Computed values

| Formula | Symmetry | System | Theory | Remark | Result |
|---|---|---|---|---|---|
| β-gallium(III) oxide | C2/m | (Be$_{Ga}$–Si$_{Ga}$) defect complex, charge +1, spin 1/2, on the Ga site with 4 O at a mean 1.84 Å and the Ga site with 4 O at a mean 1.84 Å, about Cs symmetry, nucleus: Ga with 6 O at 1.90 to 2.06 Å, 2.06 Å from the atom with the most spin, mean of 2 alike | PBEsol on HSE06 geometries | the isotropic part lacks core polarization | isotropic ⁶⁹Ga hyperfine coupling a -61.3 MHz; axial ⁶⁹Ga hyperfine coupling b (A∥ = a + 2b) -0.83 MHz |
| a-InGaZnO (In:Ga:Zn = 3:1:1) | - | O atom (bonded to 1 In, 1 Ga and 1 Zn; 2.40 Å from the defect) at an O vacancy (charge +2; the missing O was bonded to 2 In and 1 Ga; nearest metals Ga at 2.1 Å, In at 2.2 Å, In at 2.3 Å, In at 3.1 Å and Zn at 3.4 Å) | HSE06 on r2SCAN geometries | such values missed their lab check; a learned potential made the glass | quadrupole coupling C_Q of ¹⁷O 5.68 MHz |